First-principles data

Q: What does ωB97M-V//r2SCAN+rVV10 give for the reaction Al* + 3 F* + 3 CH4(g) → Al vacancy + Al(CH3)3(g) + 3 HF(g) at a top Al atom (originally bonded to 4 F and 2 O) on amorphous AlOF (in a rebuilt form of the surface, 1.39 nm² cell) (remark: r2SCAN+rVV10 missed its lab check on which materials etch; one site of one small amorphous model)?
A: The overall reaction energy per atom removed is 11.18 eV.

Task: estimate the r2SCAN+rVV10//rev-vdW-DF2 result for the elementary step CH3C(CH)CH2* + O* → CH3C(CH)CH* + OH* on W(110) (remark: the same calculation in rev-vdW-DF2 missed its lab check).
Answer: activation barrier from the separately adsorbed reactants 1.38 eV

Q: What does HSE06 give for YWC2 in Pnma, #62 (after r2SCAN structural relaxation, unit cell with b < a < c)?
A: The mean Fermi velocity is 5.40 ×10⁵ m/s.

Task: estimate the rev-vdW-DF2//r2SCAN+rVV10 result for the reaction Al* + 3 F* + 2 SiBr4(g) → Al vacancy + AlFBr2(g) + 2 SiFBr3(g) at a top Al atom (originally bonded to 5 F) on amorphous AlF3 model (1.39 nm² slab cell) (remark: r2SCAN+rVV10 missed its lab check on which materials etch; one site of one small amorphous model).
Answer: overall reaction energy per atom removed 3.22 eV

Task: estimate the rev-vdW-DF2 result for a single oxygen atom adsorbed on a suspended SnO monolayer.
Answer: most stable charge with Fermi level in mid gap 0.00 e

Q: What does transition-state theory on rev-vdW-DF2//r2SCAN+rVV10 give for tetrakis(dimethylamido)hafnium adsorbed on a full inhibitor layer of hexanethiol (bound by HexSH + OH* → C6H13S* + H2O; 4.2 per nm²) on non-crystalline HfO2 with 6.7 surface OH groups per square nanometer (in-plane cell area 1.19 nm²) (remark: not checked against measurements; one patch of a glass that a learned potential made; with estimated vibrations)?
A: The log10 of the rate constant of molecular desorption in s⁻¹ (150 °C) is 12.9.

Task: estimate the HSE06-D3(BJ)//r2SCAN+rVV10 result for the etch step *GaF2 + *N + HF(g) + H2O(g) → *GaF2-F + *N-H + H2O(g) (HF splitting its H-F bond over GaF2 and N, with H2O as the proton's relay) on GaN(0001), with three F for every four top Ga atoms (1.05 nm² slab cell) (remark: not checked against measurements; other bonds change too; the polar slab has an unscreened field).
Answer: reaction energy (from the separated reactants to the separated products) -0.64 eV

Q: What does r2SCAN give for the C11b WSi2(110) / 7.1 F atoms per nm² / C11b WSi2(110) junction (listed from the bottom up, close-packed rows parallel) (remark: an idealized interface; a lower structure may exist)?
A: The mean Bader charge of the interlayer's F atoms is -0.88 e, the shortest F-Si distance is 1.65 Å and the shortest F-W distance is 2.10 Å.